DFT results

Formula; Space group; Functional; Result
Cd2GeSiP4; I-4; DFT (r2SCAN); net spin moment 0.0 μ_B/atom
Zn2Na2SiS5; P21; TASK; calculated difference between the minimum direct gap and the fundamental gap with the TASK functional 0.00 eV